Simulation summary

When interstitial O in Mo5C2 (C2/c) is calculated with r2SCAN, the binding energy of a single interstitial O atom is 1.58 eV, the ΔV_rel(O_i) is 5.8 Å3 and the M_tot(host cell + one O atom) − M_tot(host cell) is 0.00 Bohr magnetons. We ran r2SCAN on interstitial O in ZrTiAl (P63/mmc) (remark: in a cell of 18 atoms) and found that its binding energy of a single interstitial O atom is 4.45 eV and its ΔV_rel(O_i) is 3.9 Å3. When interstitial O in Pr3Th5As8 (R-3m) is calculated with r2SCAN+rVV10 (remark: sensitive to the k-mesh), the binding energy of a single interstitial O atom is 4.16 eV. We ran r2SCAN on interstitial O in Ti3GaC (Cmcm) and found that its binding energy of a single interstitial O atom is 4.20 eV, its ΔV_rel(O_i) is 6.1 Å3 and its M_tot(host cell + one O atom) − M_tot(host cell) is 0.00 Bohr magnetons.